DFT results

Q: What does DFT (r2SCAN) give for the (100) surface of Sn2Nb2O7 in Iba2?
A: The ionization potential is 5.17 eV.

Q: What does DFT (r2SCAN) give for orthorhombic NiY3Si3 in Imm2?
A: The bulk modulus is 96 GPa.

Task: estimate the DFT (r2SCAN) result for monoclinic SnAlZnCu3O6 in C2.
Answer: volume 11.5 Å³ per atom

Q: What does DFT (r2SCAN) give for Ru2Al2Ge in I4/mmm?
A: The volume is 13.7 Å³ per atom.